{"formula": "Mg(ClO4)2", "sg": "C2/m", "xc": "HSE", "calculated band gap [eV]": 7.78}
{"formula": "triclinic K₃Ti₃I₁₄", "sg": "P1̄", "xc": "r2SCAN+rVV10", "density [g/cm³]": 4.28, "energy above competing phases [meV/atom]": 52, "cohesive energy [eV/atom]": 2.96}
{"formula": "CuCoF6", "sg": "R-3", "xc": "r²SCAN", "density [g/cm³]": 4.64, "energy above competing phases [meV/atom]": -16, "cohesive energy [eV/atom]": 3.65}
{"formula": "tetragonal NbReO₄", "sg": "I4₁md", "xc": "r²SCAN", "density [g/cm³]": 8.40, "energy above competing phases [meV/atom]": 85, "cohesive energy [eV/atom]": 6.44}
{"formula": "Ta2NiB2", "sg": "Immm", "xc": "r²SCAN", "calculated band gap [eV]": 0.00}
{"formula": "monoclinic Hf₃TiTe₂", "sg": "C2/m", "xc": "r2SCAN+rVV10", "volume [Å³/atom]": 22.9}
{"formula": "cubic Ra₂CrTaO₆", "sg": "Fm3̄m", "xc": "HSE", "net moment [μB/atom]": 0.00}
{"formula": "rhombohedral cesium strontium chloride", "sg": "R3̄", "xc": "r2SCAN+rVV10", "density [g/cm³]": 2.86, "energy above competing phases [meV/atom]": 65, "cohesive energy [eV/atom]": 3.98}
{"formula": "NaGdHg2O4", "sg": "C2/c", "xc": "r²SCAN", "bulk modulus [GPa]": 40}
{"formula": "rhombohedral Ba₄CaS₅", "sg": "R3̄m", "xc": "G0W0 with the Bethe-Salpeter equation (from r2SCAN)", "energy of the lowest direct exciton by G0W0 and the Bethe-Salpeter equation [eV]": 3.72, "calculated binding energy of the exciton that the optical gap counts [eV]": 0.34}
{"formula": "cubic LaCuO₃", "sg": "Im3̄", "xc": "r²SCAN", "net moment [μB/atom]": 0.00}
{"formula": "tetragonal KFeCoAs₂", "sg": "I4̄m2", "xc": "r²SCAN", "density [g/cm³]": 4.86, "energy above competing phases [meV/atom]": 20, "cohesive energy [eV/atom]": 3.57, "states at Fermi level [per eV per atom]": 0.17}
{"formula": "orthorhombic Al₂TaO₅F", "sg": "Pmn2₁", "xc": "r2SCAN+D4", "energy of formation [eV/atom]": -3.30}
{"formula": "monoclinic La₂NiOsO₆", "sg": "P2₁/c", "xc": "r²SCAN", "volume [Å³/atom]": 12.4}
{"formula": "tetragonal lutetium oxychloride", "sg": "P4/nmm", "xc": "r2SCAN+rVV10", "density [g/cm³]": 7.93, "energy above competing phases [meV/atom]": 49, "cohesive energy [eV/atom]": 6.32}
{"formula": "monoclinic sodium triborate", "sg": "P2₁", "observed": "NaB3O5 (monoclinic, P21/c): formation enthalpy -2299.1 kJ/mol (298 K)", "xc": "r²SCAN", "energy of formation [eV/atom]": -2.52}
{"formula": "orthorhombic Na₂PdSe₂", "sg": "Immm", "xc": "r²SCAN", "density [g/cm³]": 4.62, "energy above competing phases [meV/atom]": 14, "cohesive energy [eV/atom]": 3.20}
{"formula": "orthorhombic lithium aluminium hydride", "sg": "Pnc2", "observed": "LiAlH4 (P21/c): cohesive energy 1472.7 kJ/mol (standard enthalpy of atomisation at 298 K); LiAlH4 (monoclinic, P21/c): density 0.917 g/cm³", "xc": "r²SCAN", "density [g/cm³]": 1.26, "cohesive energy [eV/atom]": 2.64}
{"formula": "monoclinic CuVF₈", "sg": "C2/m", "xc": "r2SCAN+U", "density [g/cm³]": 3.13, "energy above competing phases [meV/atom]": 15}
{"formula": "Ba3Mn4Ni2P6", "sg": "P-3m1", "xc": "r²SCAN", "density [g/cm³]": 4.87, "energy above competing phases [meV/atom]": 156, "cohesive energy [eV/atom]": 4.08, "states at Fermi level [per eV per atom]": 0.30}
{"formula": "Tl2MnPdF6", "sg": "Fm-3m", "xc": "r2SCAN+U", "largest atomic moment [μB]": 4.10, "magnetisation [T]": 0.23, "lead of parallel spins over the best other order [meV per magnetic atom]": -192}
{"formula": "orthorhombic LaReO₂N", "sg": "Pnma", "xc": "r²SCAN", "energy of formation [eV/atom]": -1.95}
{"formula": "diamond cubic silicon", "sg": "Fd3̄m", "xc": "LAK", "net moment [μB/atom]": 0.00}
{"formula": "zircon-type holmium chromate", "xc": "r2SCAN+U", "energy of formation [eV/atom]": -2.82}
{"formula": "CeOs2", "sg": "Fd-3m", "xc": "r²SCAN", "bulk modulus [GPa]": 220}
{"formula": "monoclinic CsNbNF₃", "sg": "C2/m", "xc": "r²SCAN", "energy of formation [eV/atom]": -2.74}
{"formula": "tetragonal NaBaSeF", "sg": "P4/nmm", "xc": "r²SCAN", "energy of formation [eV/atom]": -2.63}
{"formula": "Na5Ni2Sn5As6", "sg": "P3m1", "xc": "GGA-PBEsol", "net moment [μB/atom]": 0.00}
{"formula": "triclinic Na₃Fe₆O₁₀", "sg": "P1", "xc": "r2SCAN+U", "largest atomic moment [μB]": 4.00, "magnetisation [T]": 1.19, "lead of parallel spins over the best other order [meV per magnetic atom]": -24}
{"formula": "monoclinic barium tetraborate", "sg": "C2", "xc": "G0W0 with the Bethe-Salpeter equation (from r2SCAN)", "energy of the lowest direct exciton by G0W0 and the Bethe-Salpeter equation [eV]": 9.12, "calculated binding energy of the exciton that the optical gap counts [eV]": 0.95}
{"formula": "tetragonal Pb₂Fe₂O₅", "sg": "I4/mmm", "xc": "r2SCAN with spin-orbit coupling in second variation", "orbital moment of the most magnetic atom in r2SCAN [μB]": 0.013}
{"formula": "monoclinic Na₂Ag₄S₃", "sg": "C2/m", "xc": "r²SCAN", "volume [Å³/atom]": 20.2}